Compound & Space group & Case & Method & Remark & Result \\
\hline
TaSi$_{2}$ & P6$_{2}$22 & $\mathrm{Ta_{i}}$ center, Ta interstitial sharing a Si site with the Si atom, Ta-Si axis ≈ ⟨1-22⟩ & PBEsol + dilute-defect thermodynamics with r2SCAN vibrations & not checked against measurements & base-10 logarithm of the equilibrium number of defects per lattice site at 400 °C in the stoichiometric compound -48.0; lg c$_{d}$ at thermal equilibrium, 400 °C, +0.2 at.% Si off stoichiometry, c$_{d}$ per lattice site -60.9; lg c$_{d}$ at thermal equilibrium, 400 °C, +0.2 at.% Ta off stoichiometry, c$_{d}$ per lattice site -34.9 \\
Pd$_{2}$Al$_{3}$ & P$\bar{3}$m1 & $\mathrm{Pd_{Al}}$ center, 2-fold Wyckoff position with site symmetry 3m. & RPBE + dilute-defect thermodynamics with r2SCAN vibrations & not checked against measurements & base-10 logarithm of the equilibrium number of defects per lattice site at 400 °C in the stoichiometric compound -14.5; lg c$_{d}$ at thermal equilibrium, 400 °C, +0.2 at.% Al off stoichiometry, c$_{d}$ per lattice site -15.4; lg c$_{d}$ at thermal equilibrium, 400 °C, +0.2 at.% Pd off stoichiometry, c$_{d}$ per lattice site -13.3 \\
Cu$_{3}$Al & Pmmn & $\mathrm{Al_{Cu}}$ center, Wyckoff multiplicity 4, point symmetry m.., axes chosen so that b > a & r2SCAN + dilute-defect thermodynamics with r2SCAN vibrations & not checked against measurements & base-10 logarithm of the equilibrium number of defects per lattice site at 400 °C in the stoichiometric compound -3.2; lg c$_{d}$ at thermal equilibrium, 400 °C, +0.2 at.% Al off stoichiometry, c$_{d}$ per lattice site -2.8; lg c$_{d}$ at thermal equilibrium, 400 °C, +0.2 at.% Cu off stoichiometry, c$_{d}$ per lattice site -3.6 \\
Zr$_{4}$Al$_{3}$ & P6/mmm & $\mathrm{V_{Zr}}$ center, Wyckoff multiplicity 2, site symmetry 6mm & r2SCAN + dilute-defect thermodynamics with r2SCAN vibrations & this method missed its lab check on diffusion in compounds; uses lower magnetic states in which it wasn't relaxed & base-10 logarithm of the equilibrium number of defects per lattice site at 400 °C in the stoichiometric compound -16.6; lg c$_{d}$ at thermal equilibrium, 400 °C, +0.2 at.% Al off stoichiometry, c$_{d}$ per lattice site -13.1; lg c$_{d}$ at thermal equilibrium, 400 °C, +0.2 at.% Zr off stoichiometry, c$_{d}$ per lattice site -20.1 \\
RuSi & Pm-3m & interstitial Ru, Ru-Ru dumbbell on Ru's site, oriented about ⟨110⟩ & RPBE + dilute-defect thermodynamics with r2SCAN vibrations & not checked against measurements & base-10 logarithm of the equilibrium number of defects per lattice site at 400 °C in the stoichiometric compound -48.6; lg c$_{d}$ at thermal equilibrium, 400 °C, +0.2 at.% Ru off stoichiometry, c$_{d}$ per lattice site -46.7; lg c$_{d}$ at thermal equilibrium, 400 °C, +0.2 at.% Si off stoichiometry, c$_{d}$ per lattice site -50.5 \\
Al$_{3}$Y & P6$_{3}$/mmc & $\mathrm{Y_{i}}$ center, Y interstitial sharing an Al site with the Al atom, Y-Al axis ≈ ⟨1-10⟩ & PBEsol + dilute-defect thermodynamics with r2SCAN vibrations & not checked against measurements & base-10 logarithm of the equilibrium number of defects per lattice site at 400 °C in the stoichiometric compound -30.3; lg c$_{d}$ at thermal equilibrium, 400 °C, +0.2 at.% Al off stoichiometry, c$_{d}$ per lattice site -36.9; lg c$_{d}$ at thermal equilibrium, 400 °C, +0.2 at.% Y off stoichiometry, c$_{d}$ per lattice site -20.2 \\
Ni$_{5}$Al$_{3}$ & Cmmm & $\mathrm{Ni_{Al}}$ center, site of multiplicity 4 and symmetry m2m, with the a axis shorter than b & PBEsol + dilute-defect thermodynamics with r2SCAN vibrations & not checked against measurements & base-10 logarithm of the equilibrium number of defects per lattice site at 400 °C in the stoichiometric compound -8.0; lg c$_{d}$ at thermal equilibrium, 400 °C, +0.2 at.% Al off stoichiometry, c$_{d}$ per lattice site -9.3; lg c$_{d}$ at thermal equilibrium, 400 °C, +0.2 at.% Ni off stoichiometry, c$_{d}$ per lattice site -6.7 \\
CaSi & Cmcm & Si vacancy & RPBE + dilute-defect thermodynamics with r2SCAN vibrations & the same calculation in r2SCAN missed its lab check on diffusion in compounds & base-10 logarithm of the equilibrium number of defects per lattice site at 400 °C in the stoichiometric compound -8.7; lg c$_{d}$ at thermal equilibrium, 400 °C, +0.2 at.% Ca off stoichiometry, c$_{d}$ per lattice site -2.4; lg c$_{d}$ at thermal equilibrium, 400 °C, +0.2 at.% Si off stoichiometry, c$_{d}$ per lattice site -13.8 \\